Computed values

AgMgF3 [R-3] by HSE → formation energy -2.63 eV atom⁻¹
SrCaMn2O6 [P2_1/m] by r2SCAN+U → formation energy -2.51 eV atom⁻¹
YCu4O8Cl [I4/mmm] by r²SCAN → formation energy -0.99 eV atom⁻¹
AgPdCrF6 [Cm] by r2SCAN+U → formation energy -2.07 eV atom⁻¹